monoclinic Bi3LuO6 (space group Pc), wavelength: 193; HSE06 with independent particles, at long wavelengths; long-wave refractive index by independent particles on HSE06's bands 2.28; long-wave birefringence by independent particles on HSE06's bands 0.097
monoclinic SmLi3I6 (space group C2/m), wavelength: 193; HSE06 with independent particles, at long wavelengths; long-wave refractive index by independent particles on HSE06's bands 2.04; long-wave birefringence by independent particles on HSE06's bands 0.019
Ca2CuZn2AsP2 (space group P63mc), wavelength: 248; HSE06 with independent particles, at long wavelengths; long-wave refractive index by independent particles on HSE06's bands 3.04; long-wave birefringence by independent particles on HSE06's bands 0.003
rock-salt zinc sulfide, wavelength: 193; HSE06 with independent particles, at long wavelengths; long-wave refractive index by independent particles on HSE06's bands 2.75; long-wave birefringence by independent particles on HSE06's bands 0.000; vs measured: ZnS (phase not stated): refractive index = 2.356 (Ag-activated); ZnS (wurtzite, P63mc): size of the birefringence = 0.004 (single crystal, at 1400 nm)
tetragonal Ge2Si (space group P4_32_12), wavelength: 589; HSE06 with independent particles, at long wavelengths; long-wave refractive index by independent particles on HSE06's bands 4.34; long-wave birefringence by independent particles on HSE06's bands 0.272
tetragonal Mg2CaBa2As2F4 (space group I4/mmm), wavelength: 193; HSE06 with independent particles, at long wavelengths; long-wave refractive index by independent particles on HSE06's bands 2.22; long-wave birefringence by independent particles on HSE06's bands 0.060
monoclinic FeCoLi2O4 (space group P2/m), wavelength: 193; HSE06 with independent particles, at long wavelengths; long-wave refractive index by independent particles on HSE06's bands 2.10; long-wave birefringence by independent particles on HSE06's bands 0.174
monoclinic ZnAgF5 (space group C2/c), wavelength: 193; HSE06 with independent particles, at long wavelengths; long-wave refractive index by independent particles on HSE06's bands 1.76; long-wave birefringence by independent particles on HSE06's bands 0.449
trigonal CuGe3SbSe5 (space group P3m1), wavelength: 248; HSE06 with independent particles, at long wavelengths; long-wave refractive index by independent particles on HSE06's bands 4.87; long-wave birefringence by independent particles on HSE06's bands 0.382
monoclinic ferric oxide (Fe2O3) (space group C2/m), wavelength: 206; HSE06 with independent particles, at long wavelengths; long-wave refractive index by independent particles on HSE06's bands 2.15; long-wave birefringence by independent particles on HSE06's bands 0.051; vs measured: Fe2O3 (hematite, R-3c): refractive index = 3.15, size of the birefringence = 0.28 (at 589 nm, uniaxial negative)
orthorhombic MnTlBr3 (space group Cmcm), wavelength: 193; HSE06 with independent particles, at long wavelengths; long-wave refractive index by independent particles on HSE06's bands 2.10; long-wave birefringence by independent particles on HSE06's bands 0.026
trigonal WCrCoO6 (space group P312), wavelength: 193; HSE06 with independent particles, at long wavelengths; long-wave refractive index by independent particles on HSE06's bands 2.57; long-wave birefringence by independent particles on HSE06's bands 0.058
tetragonal ZnSi2As2Te2 (space group P-42_1m), wavelength: 193; HSE06 with independent particles, at long wavelengths; long-wave refractive index by independent particles on HSE06's bands 3.16; long-wave birefringence by independent particles on HSE06's bands 0.023
CrUTiO6 (space group P312), wavelength: 193; HSE06 with independent particles, at long wavelengths; long-wave refractive index by independent particles on HSE06's bands 2.23; long-wave birefringence by independent particles on HSE06's bands 0.014
MgTa2S4 (space group Pnnm), wavelength: 193; HSE06 with independent particles, at long wavelengths; long-wave refractive index by independent particles on HSE06's bands 3.19; long-wave birefringence by independent particles on HSE06's bands 0.671
GaRh3S6 (space group P21), wavelength: 248; HSE06 with independent particles, at long wavelengths; long-wave refractive index by independent particles on HSE06's bands 3.63; long-wave birefringence by independent particles on HSE06's bands 0.071
Cu4Mg2HfTiO8 (space group C2), wavelength: 589; HSE06 with independent particles, at long wavelengths; long-wave refractive index by independent particles on HSE06's bands 2.13; long-wave birefringence by independent particles on HSE06's bands 0.132
trigonal MoSnLiF6 (space group P-31c), wavelength: 193; HSE06 with independent particles, at long wavelengths; long-wave refractive index by independent particles on HSE06's bands 1.66; long-wave birefringence by independent particles on HSE06's bands 0.003
orthorhombic Al3MnSb3Se (space group Pmm2), wavelength: 248; HSE06 with independent particles, at long wavelengths; long-wave refractive index by independent particles on HSE06's bands 2.89; long-wave birefringence by independent particles on HSE06's bands 0.017
monoclinic LuLi3At6 (space group C2/m), wavelength: 193; HSE06 with independent particles, at long wavelengths; long-wave refractive index by independent particles on HSE06's bands 2.19; long-wave birefringence by independent particles on HSE06's bands 0.018
tetragonal Bi8SiF6 (space group P422), wavelength: 193; HSE06 with independent particles, at long wavelengths; long-wave refractive index by independent particles on HSE06's bands 3.22; long-wave birefringence by independent particles on HSE06's bands 0.603
monoclinic CsGe8H (space group P2_1/m), wavelength: 193; HSE06 with independent particles, at long wavelengths; long-wave refractive index by independent particles on HSE06's bands 3.45; long-wave birefringence by independent particles on HSE06's bands 0.219
tetragonal AgNaF4 (space group I4/mcm), wavelength: 193; HSE06 with independent particles, at long wavelengths; long-wave refractive index by independent particles on HSE06's bands 1.68; long-wave birefringence by independent particles on HSE06's bands 0.153
cubic MoIn2LiF6 (space group Fm-3m), wavelength: 193; HSE06 with independent particles, at long wavelengths; long-wave refractive index by independent particles on HSE06's bands 1.87; long-wave birefringence by independent particles on HSE06's bands 0.000
orthorhombic tellurium dioxide (TeO2) (space group Fdd2), wavelength: 193; HSE06 with independent particles, at long wavelengths; long-wave refractive index by independent particles on HSE06's bands 1.99; long-wave birefringence by independent particles on HSE06's bands 0.294; vs measured: TeO2 (P41212): refractive index = 2.35; TeO2 (tellurite, Pbca): size of the birefringence = 0.35 (single crystal, at 671 nm)
Zn3Al5SiSb3Te4 (space group Pm), wavelength: 258; HSE06 with independent particles, at long wavelengths; long-wave refractive index by independent particles on HSE06's bands 2.90; long-wave birefringence by independent particles on HSE06's bands 0.015
InZrF5 (space group Cmce), wavelength: 193; HSE06 with independent particles, at long wavelengths; long-wave refractive index by independent particles on HSE06's bands 1.75; long-wave birefringence by independent particles on HSE06's bands 0.035
hexagonal cadmium selenide, wavelength: 248; HSE06 with independent particles, at long wavelengths; long-wave refractive index by independent particles on HSE06's bands 2.39; long-wave birefringence by independent particles on HSE06's bands 0.011; vs measured: refractive index = 2.56 (low-intensity index), size of the birefringence = 0.019 (single crystal, positive (ne > no))
NaLaPt2O6 (space group P21/m), wavelength: 288; HSE06 with independent particles, at long wavelengths; long-wave refractive index by independent particles on HSE06's bands 2.37; long-wave birefringence by independent particles on HSE06's bands 0.171
rhombohedral ScAgO2 (space group R-3m), wavelength: 193; HSE06 with independent particles, at long wavelengths; long-wave refractive index by independent particles on HSE06's bands 2.10; long-wave birefringence by independent particles on HSE06's bands 0.004
delafossite CuScO2 (space group R-3m), wavelength: 193; HSE06 with independent particles, at long wavelengths; long-wave refractive index by independent particles on HSE06's bands 2.09; long-wave birefringence by independent particles on HSE06's bands 0.154
PdO2 (space group Pnma), wavelength: 248; HSE06 with independent particles, at long wavelengths; long-wave refractive index by independent particles on HSE06's bands 2.94; long-wave birefringence by independent particles on HSE06's bands 0.403